formula	symmetry	theory	result
monoclinic F1 O6 S1 Tc1	P2<sub>1</sub>/c, #14	r2SCAN+rVV10	electron mass (along c) 7.8 m_e; electron mass (normal to the bc plane) 20 m_e
monoclinic Cu1 La2 O12 Se4	P2<sub>1</sub>/c, #14	r2SCAN	elastic constant (C44) 29.8 GPa; elastic constant (C55) 20.4 GPa; elastic constant (C66) 16.4 GPa; elastic constant (C15) -12.6 GPa; elastic constant (C25) -5.9 GPa; elastic constant (C35) -1.5 GPa
trigonal Ba1 O6 Ru1 Ta1	P312, #149	r2SCAN	distance to the next valence band of its spin 0.07 eV
orthorhombic Ge8 Ni1 Y4	Pmm2, #25	r2SCAN	elastic constant (C44) 56.5 GPa; elastic constant (C55) 63.3 GPa; elastic constant (C66) 64.7 GPa
cubic Ru3 Sc2 Sn5	I-43m, #217	r2SCAN	field gradient Vzz (Sc) 1.70 ×10²¹ V/m²; field gradient's asymmetry (Sc) 0.00; quadrupole coupling size (Sc) 9.07 MHz; highest NQR line (Sc) 1.94 MHz; field gradient Vzz (Ru) 8.16 ×10²¹ V/m²; field gradient's asymmetry (Ru) 0.02
triclinic C<sub>19</sub>H<sub>12</sub>BrN<sub>3</sub>O<sub>2</sub>	P-1, #2	HSE06	calculated band gap 2.19 eV
orthorhombic Ga1 La3 Se6	Cmc2<sub>1</sub>, #36	r2SCAN+rVV10	calculated least direct gap slope with log volume 0.65 eV; hydrostatic bulk modulus 52.8 GPa
tetragonal B1 Nd1 Pt3	P4mm, #99	r2SCAN	resistivity times mean free path along worst axis 31.3 ×10⁻¹⁶ Ω m²
monoclinic Cs1 F1 H3 O3 P1	P2<sub>1</sub>/c, #14	r2SCAN+rVV10 shifted to the HSE06 gap	onset of direct absorption at 1 per μm 8.66 eV; calculated onset above band gap 0.16 eV; onset of direct absorption at 10 per μm 8.83 eV; direct absorption at 589 nm 0.00 per μm; efficiency of an ideal solar cell 0.5 μm thick by direct absorption 0.0 %
Nb5W4	I4/mmm	r2SCAN	colour CIELAB (L*) 80; colour CIELAB (a*) 1; colour CIELAB (b*) 2; colour CIELAB (C*) 2
orthorhombic Au1 Hf1 N1 Zr1	Cmcm, #63	r2SCAN	electrons per atom (filled shells, Hf 5d) 2.8; band centre from the Fermi level (filled shells, Hf 5d) -3.01 eV; electrons per atom (filled shells, Zr 4d) 2.8; band centre from the Fermi level (filled shells, Zr 4d) -2.96 eV; electrons per atom (filled shells, Au 5d) 9.5; band centre from the Fermi level (filled shells, Au 5d) -5.10 eV
YAgZnGa2	I-4m2	r2SCAN	shear modulus 42.0 GPa; Young's modulus 109 GPa; Poisson ratio 0.30; density 7.11 g/cm³; hydrostatic bulk modulus 88.8 GPa; universal anisotropy index 0.23
TiMoSb4	Cm	r2SCAN	field gradient Vzz (Ti) -2.72 ×10²¹ V/m²; field gradient's asymmetry (Ti) 0.15; quadrupole coupling size (Ti) 16.3 MHz; highest NQR line (Ti) 3.48 MHz; field gradient Vzz (Mo) -7.07 ×10²¹ V/m²; field gradient's asymmetry (Mo) 0.78
monoclinic Ag3 Br2 Cl6 Zr1	C2/m, #12	r2SCAN+rVV10	nearest neighbours (Zr–Cl) 2.46 Å; nearest neighbours (Ag–Br) 2.64 Å
monoclinic Cr1 Se4 Zr2	C2/m, #12	r2SCAN	bulk modulus 58 GPa
orthorhombic Al1 Ca1 Ni2	Pmmn, #59	r2SCAN	plasma frequency 3.80 eV; rms Fermi velocity 4.93 ×10⁵ m/s; resistivity times mean free path 18.0 ×10⁻¹⁶ Ω m²; lowest plasma frequency 1.83 eV; highest plasma frequency 4.81 eV; resistivity times mean free path along best axis 12.3 ×10⁻¹⁶ Ω m²